At the hybrid DFT (HSE06) level, Cd2MgBeS2Se2 [No. 6] (remark: doubtful: it includes the strain energy of another functional's geometry) shows an energy relative to the composition-weighted average of CdBeSSe and CdMgSSe in their Pmn21 forms of 18.33 meV per atom.